DFT results

r²SCAN run on V5Ru3 (space group P4/mmm), +1.5% biaxial strain in the (001) plane finished: density of states within about 0.2 eV of the Fermi energy = 1.075 states/eV per atom, energy difference ΔE with respect to the unstrained lattice = 8.242 meV atom⁻¹, avg. in-plane stress (+ = tension) = 6.695 GPa
WC run on Cd2Sb2Sr (space group #164) finished: density of states within about 0.2 eV of the Fermi energy = 0.035 states/eV per atom